Simulation summary

We ran r2SCAN+rVV10 on a free-standing 2D crystal of CdCl₂ (R3̄m) (number of layers: 2) and found that its conduction band minimum below the vacuum level is 3.9 eV.
When the (110) surface of YPaO₄ (I4₁/amd) (5.7 Å thick) is calculated with DFT-r2SCAN, the conduction band minimum below the vacuum level is 1.5 eV.
When a sheet of Janus SnSSe (P3m1) (1 layer) is calculated with DFT (LDA) (remark: doubtful), the conduction band minimum below the vacuum level is 5.9 eV.
We ran DFT-PBEsol on a free-standing 2D crystal of Mo₂SeS₃ and found that its conduction band minimum below the vacuum level is 4.0 eV.
When the (101̄0) surface of AlInO₃ (P6₃/mmc) (11.3 Å thick) is calculated with PBE0@PBE, the conduction band minimum below the vacuum level is 3.5 eV.
We ran PBE0@PBE on the (110) surface of rutile ZnF2 (P42/mnm) (6.8 Å film) and found that its conduction band minimum below the vacuum level is 4.2 eV.
We ran DFT-PBEsol on the (112̄0) surface of CdZn₄S₄Se (R3m) (3.9 Å thick) and found that its conduction band minimum below the vacuum level is 3.5 eV.
We ran DFT-PBEsol on the (0001) surface of β-Ge₃N₄ (7.7 Å thick) and found that its conduction band minimum below the vacuum level is 5.1 eV.